compound & symmetry & method & result \\
\hline
V$_{2}$MnCdO$_{7}$ & C2 & r²SCAN+U shifted to the HSE06 gap & refractive index at 589 nm (at 8° from a) 2.21; refractive index at 589 nm (along b) 2.33; refractive index at 589 nm (nearly perpendicular to the ab plane) 2.35 \\
PaAlCaO$_{5}$ & C2/c & r²SCAN shifted to the HSE06 gap & onset of direct absorption at 1 per μm 5.67 eV; calculated onset above band gap 0.23 eV; onset of direct absorption at 10 per μm 6.12 eV; direct absorption at 589 nm 0.00 per μm; efficiency of an ideal solar cell 0.5 μm thick by direct absorption 0.0 % \\
Zn$_{3}$Co$_{2}$Zr$_{3}$ & P$\bar{6}$2m & DFT (r2SCAN) & field gradient Vzz (Zr) 7.63 ×10²¹ V/m²; field gradient's asymmetry (Zr) 0.36; quadrupole coupling size (Zr) 32.5 MHz; highest NQR line (Zr) 9.51 MHz; field gradient Vzz (Co) 7.32 ×10²¹ V/m²; field gradient's asymmetry (Co) 0.00 \\
ZnY$_{4}$ & C2/m & DFT (r2SCAN) & field gradient Vzz (Zn) 0.61 ×10²¹ V/m²; field gradient's asymmetry (Zn) 0.07; quadrupole coupling size (Zn) 1.79 MHz; highest NQR line (Zn) 0.535 MHz \\
ordered TiIn$_{0.8}$Ga$_{0.2}$ & P4/mmm & DFT (r2SCAN) & log moment slope with log volume 2.86; hydrostatic bulk modulus 99.9 GPa \\
SnAcCsS$_{4}$ & P2$_{1}$/m & r²SCAN+rVV10 & field gradient Vzz (Sn) -5.77 ×10²¹ V/m²; field gradient's asymmetry (Sn) 0.09 \\
UOI & C2/m & r²SCAN+rVV10 & electron mass within layers 4.5 m_e; electron density of states mass 7.9 m_e; effective density of conduction states at 300 K 5.6e+20 per cm³; distance to the next conduction band of its spin 0.00 eV; hole mass 11 m_e; hole mass within layers 7.2 m_e \\
Zn$_{3}$LaAs$_{3}$ & Pnma & DFT (r2SCAN) & electron density of states mass 0.55 m_e; effective density of conduction states at 300 K 1e+19 per cm³; distance to the next conduction band 0.00 eV; hole mass 0.57 m_e; hole density of states mass 0.69 m_e; effective density of valence states at 300 K 1.4e+19 per cm³ \\